Sc2NiRh (space group P4/mmm, tetragonal) by r²SCAN => real relative permittivity (n² − k²) at 633 nm -3.7, imaginary part of the relative permittivity at 633 nm 8.1
LaNiGa2 (space group R-3m) by r²SCAN => real relative permittivity (n² − k²) at 633 nm -1.2, imaginary part of the relative permittivity at 633 nm 12
NaAg2OsCl8 (space group P2/m, monoclinic) by r2SCAN+rVV10 => average Bader volume of Na 9.0 Å3, average Bader volume of Ag 19.0 Å3, average Bader volume of Os 13.3 Å3, average Bader volume of Cl 27.6 Å3
VMnRuZn (space group F-43m, cubic), Mössbauer hyperfine parameters of 99Ru by r²SCAN => δ(Ru) relative to metallic Ru -0.20 mm/s, Ru Mössbauer quadrupole coupling constant e²qQ 0.00 mm/s